Relaxed structures from a DFT study of the gas-phase protolysis PtClI(CO)2 + HI → PtI2(CO)2 + HCl

They can include metastable forms and fragments. Learned potentials proposed many of the starting structures.

A free molecule (2 C, 2 I, 2 O and 1 Pt atoms, singlet), relaxed in ωB97X-D3(BJ):
7
pbc="F F F"
Pt 0 0 0
C -0.489 0.967 -1.603
O -0.774 1.531 -2.536
C 0.489 -0.968 1.603
O 0.774 -1.531 2.536
I -1.177 -2.114 -0.916
I 1.177 2.114 0.916
